Formula & Functional & Remark & Result \\
\hline
zinc-doped GaSb with a dopant concentration of 10^20.28 cm⁻³, annealed at 550 °C after growth at 700 °C, an anion share of 0.85 and a hydrogen partial pressure of 10^−0.5 bar & VASP (PBEsol with hybrid band edges) & - & log10 hole carrier concentration (cm-3) 20.28; log10 of the compensating charge concentration in cm⁻³ 18.06; decimal logarithm of the solubility in atoms per cubic centimetre 20.46; dopant chemical potential relative to saturation -0.115 eV \\
SnS, doped with 10^19.11 cm⁻³ Na, grown at 390 °C with anion share 1 & HSE (33% exact exchange) defect energies in mass action & - & log10 hole carrier concentration (cm-3) 19.12; dopant chemical potential relative to saturation -0.0825 eV \\
GaSe with 10^18.5 cadmium dopant atoms per cubic centimetre, synthesized at 900 °C with the anion share set to 1 & HSE06 defect energies in mass action & - & log10 hole carrier concentration (cm-3) 16.51 \\
WS$_{2}$ with 10^20.55 niobium dopant atoms per cubic centimetre, synthesized at 1100 °C with the anion share set to 0.8 & our DFT code (r²SCAN) & - & log10 hole carrier concentration (cm-3) 20.55; dopant chemical potential relative to saturation -0.242 eV \\
3C polytype of SiC containing 10^16.2 Al dopant atoms/cm³ after 1400 °C growth in a 10^−4 bar hydrogen ambient with anion share 0.9 followed by annealing at 1250 °C & VASP (PBEsol) & hydrogen from H2 or its compound with the anion, whichever gives it the lower chemical potential & log10 hole carrier concentration (cm-3) 16.20; acceptor level E$_{A}$ 0.0839 eV; decimal logarithm of the solubility in atoms per cubic centimetre 19.73; dopant chemical potential relative to saturation -1.28 eV \\
ZnTe with 10^15.9 lithium dopant atoms per cubic centimetre, synthesized at 500 °C with the anion share set to 1 & our DFT code (r²SCAN) & - & log10 hole carrier concentration (cm-3) 17.98; acceptor level E$_{A}$ 0.0447 eV; dopant chemical potential relative to saturation -0.898 eV \\
CuI with 10^15.1 sodium dopant atoms per cubic centimetre, synthesized at 300 °C with the anion share set to 1 & HSE (33% exact exchange) defect energies in mass action & - & log10 hole carrier concentration (cm-3) 20.72; log10 of the compensating charge concentration in cm⁻³ 12.38; decimal logarithm of the solubility in atoms per cubic centimetre 14.15; dopant chemical potential relative to saturation 0.109 eV \\
Ge grown at 700 °C and doped with Ga to 10^19.78 cm⁻³ & our DFT code (r²SCAN) & - & log10 hole carrier concentration (cm-3) 19.78 \\
GaAs with 10^18.1 zinc dopant atoms per cubic centimetre, synthesized at 875 °C with the anion share set to 0.5 & VASP (PBEsol with hybrid band edges) & - & log10 hole carrier concentration (cm-3) 18.04; log10 of the compensating charge concentration in cm⁻³ 14.8; dopant chemical potential relative to saturation -0.898 eV \\
GaAs with 10^19.91 beryllium dopant atoms per cubic centimetre, synthesized at 900 °C with the anion share set to 0.6 & VASP (PBEsol) & - & log10 hole carrier concentration (cm-3) 19.91; acceptor level E$_{A}$ 0.0202 eV; log10 of the compensating charge concentration in cm⁻³ 15.33; dopant chemical potential relative to saturation -0.582 eV \\
CuGaS2, doped with 10^19 cm⁻³ Mg, grown at 850 °C with anion share 1 and copper share 1 & VASP (PBEsol with hybrid band edges) & - & log10 hole carrier concentration (cm-3) 17.53; log10 of the compensating charge concentration in cm⁻³ 19.36; dopant chemical potential relative to saturation -0.308 eV \\
CuAlO$_{2}$–CuGaO$_{2}$ alloy (50% CuGaO$_{2}$) doped with Mg to 10^20.14 cm⁻³, grown at 900 °C, anion share 0.5, copper share 1 and a hydrogen partial pressure of 10^−2 bar, with a post-growth anneal at 600 °C & our DFT code (r²SCAN) & hydrogen from H2 or its compound with the anion, whichever gives it the lower chemical potential & log10 hole carrier concentration (cm-3) 19.22; log10 of the compensating charge concentration in cm⁻³ 13.08 \\
CdTe with 10^18 phosphorus dopant atoms per cubic centimetre, synthesized at 900 °C with the anion share set to 0.25 & VASP (PBEsol) & - & log10 hole carrier concentration (cm-3) 17.87; acceptor level E$_{A}$ 0.0498 eV; log10 of the compensating charge concentration in cm⁻³ 15.88; dopant chemical potential relative to saturation -0.519 eV \\
MoS$_{2}$ grown at 1100 °C with anion share 0.8, incorporating 45% WS$_{2}$ and 10^20.7 niobium atoms per cm³ & VASP (PBEsol with hybrid band edges) & - & log10 hole carrier concentration (cm-3) 20.70; acceptor level E$_{A}$ 0.181 eV; decimal logarithm of the solubility in atoms per cubic centimetre 20.50; dopant chemical potential relative to saturation 0.145 eV \\
SnSe, doped with 10^19.58 cm⁻³ Li, grown at 520 °C with anion share 1 & our DFT code (r²SCAN) & - & log10 hole carrier concentration (cm-3) 20.09; acceptor level E$_{A}$ 0.000865 eV; log10 of the compensating charge concentration in cm⁻³ 14.11; dopant chemical potential relative to saturation -0.116 eV \\
SnS with 10^19.1 silver dopant atoms per cubic centimetre, synthesized at 400 °C with the anion share set to 1 & our DFT code (r²SCAN) & - & log10 hole carrier concentration (cm-3) 19.81; acceptor level E$_{A}$ 0.00139 eV; log10 of the compensating charge concentration in cm⁻³ 13.62; dopant chemical potential relative to saturation -0.0405 eV \\
zinc-doped GaAs containing 50 mol% GaP, with a dopant concentration of 10^18.25 cm⁻³, after growth in 10^−1 bar of hydrogen at 600 °C and anion share 0.57 followed by annealing at 550 °C & our DFT code (r²SCAN) & - & log10 hole carrier concentration (cm-3) 18.14; decimal logarithm of the solubility in atoms per cubic centimetre 20.07; dopant chemical potential relative to saturation -0.660 eV \\
GaP, doped with 10^18.5 cm⁻³ Be, grown at 480 °C with anion share 0.8 & VASP (PBEsol) & - & log10 hole carrier concentration (cm-3) 18.41; log10 of the compensating charge concentration in cm⁻³ 12.64; decimal logarithm of the solubility in atoms per cubic centimetre 18.61; dopant chemical potential relative to saturation -0.0361 eV \\
silicon containing 10^19.88 boron atoms per cm³, grown in a 10^−2.5 bar hydrogen atmosphere at 900 °C and then heat-treated at 400 °C & HSE (25% exact exchange in Si, 33% in Ge) defect energies in mass action & - & log10 hole carrier concentration (cm-3) 19.88; dopant chemical potential relative to saturation 0.394 eV \\
BAs with 10^18.8 silicon dopant atoms per cubic centimetre, synthesized at 1400 °C with the anion share set to 0.5 & VASP (PBEsol with hybrid band edges) & - & log10 hole carrier concentration (cm-3) 18.80; acceptor level E$_{A}$ 0.0461 eV; log10 of the compensating charge concentration in cm⁻³ 15.5; decimal logarithm of the solubility in atoms per cubic centimetre 19.94; dopant chemical potential relative to saturation -0.687 eV \\
ZnTe with 10^17.9 arsenic dopant atoms per cubic centimetre, synthesized at 700 °C with the anion share set to 0.5 & our DFT code (r²SCAN) & - & log10 hole carrier concentration (cm-3) 17.89; acceptor level E$_{A}$ 0.0447 eV; dopant chemical potential relative to saturation -0.724 eV \\
GaAs with 10^18.3 magnesium dopant atoms per cubic centimetre, synthesized at 800 °C with the anion share set to 0.9 & VASP (PBEsol with hybrid band edges) & - & log10 hole carrier concentration (cm-3) 18.28; acceptor level E$_{A}$ 0.0203 eV; log10 of the compensating charge concentration in cm⁻³ 16.86; decimal logarithm of the solubility in atoms per cubic centimetre 18.85; dopant chemical potential relative to saturation -0.235 eV \\
SnO with 10^17.5 sodium dopant atoms per cubic centimetre, synthesized at 400 °C with the anion share set to 1 & VASP (PBEsol with hybrid band edges) & - & log10 hole carrier concentration (cm-3) 17.48; dopant chemical potential relative to saturation -0.106 eV \\
Si, doped with 10^19 cm⁻³ B, grown at 1200 °C & VASP (PBEsol with hybrid band edges) & - & log10 hole carrier concentration (cm-3) 19.00; acceptor level E$_{A}$ 0.0274 eV; decimal logarithm of the solubility in atoms per cubic centimetre 19.95; dopant chemical potential relative to saturation -0.432 eV \\
niobium-doped WSe$_{2}$ with a dopant concentration of 10^20.65 cm⁻³, annealed at 600 °C after growth at 600 °C, an anion share of 0.6 and a hydrogen partial pressure of 10^−3.5 bar & our DFT code (r²SCAN) & - & log10 hole carrier concentration (cm-3) 20.65; acceptor level E$_{A}$ 0.0823 eV; decimal logarithm of the solubility in atoms per cubic centimetre 20.68; dopant chemical potential relative to saturation -0.0122 eV \\
solid solution of 5% Si in Ge grown at 700 °C and containing 10^20.11 Ga dopant atoms per cm³ & VASP (PBEsol) & - & log10 hole carrier concentration (cm-3) 20.11 \\
4H-SiC, doped with 10^18.9 cm⁻³ Al, grown at 2000 °C with anion share 1 and 10^−1 bar of hydrogen, annealed at 1200 °C & VASP (PBEsol with hybrid band edges) & hydrogen from H2 or its compound with the anion, whichever gives it the lower chemical potential & log10 hole carrier concentration (cm-3) 16.56; acceptor level E$_{A}$ 0.354 eV; log10 of the compensating charge concentration in cm⁻³ 15.14; decimal logarithm of the solubility in atoms per cubic centimetre 20.11; dopant chemical potential relative to saturation -0.937 eV \\
nitrogen-doped Cu$_{2}$O with a dopant concentration of 10^19.9 cm⁻³, annealed at 600 °C after growth at 700 °C, an anion share of 0.6 and a hydrogen partial pressure of 10^−2 bar & our DFT code (r²SCAN) & hydrogen from H2 or its compound with the anion, whichever gives it the lower chemical potential & log10 hole carrier concentration (cm-3) 19.62; acceptor level E$_{A}$ 0.160 eV; log10 of the compensating charge concentration in cm⁻³ 14.84; dopant chemical potential relative to saturation 0.803 eV \\
AlSb, doped with 10^17.55 cm⁻³ Zn, grown at 400 °C with anion share 0.3 & VASP (PBEsol with hybrid band edges) & - & log10 hole carrier concentration (cm-3) 17.48; acceptor level E$_{A}$ 0.0335 eV; log10 of the compensating charge concentration in cm⁻³ 12.28; dopant chemical potential relative to saturation -0.235 eV \\